DFT results

Al2AsSb [Cm], (0 1 0) facet, 10.6 Å thin film / DFT (PBEsol) / calculated band gap: 0.00 eV
Ru5Si3 [Pbam] / DFT-LDA / calculated band gap: 0.00 eV